Q: What does r2SCAN give for Ta3W5Pt [P4/nmm]?
A: The shear modulus is 122 GPa and the Young's modulus is 318 GPa.